Computed values

Compound	Case	Functional	Remark	IS energy vs. isolated neutral passivated site + H$_2$O(g) [eV]	ΔE of the final state (reference: passivated site alone at q = 0 and free H$_2$O) [eV]
Si dangling bond back-bonded to two O atoms and one Si atom near the SiO$_2$/Si$_{0.75}$Ge$_{0.25}$(110) interface (Si$_{0.75}$Ge$_{0.25}$ strained to Si)	1.4 Å into the amorphous SiO2 from interface 1, total charge 0, reaction: Si-Cl + H2O → Si-OH + HCl	HSE06	one path at one site in one model; not checked against measurements	-0.06	-0.06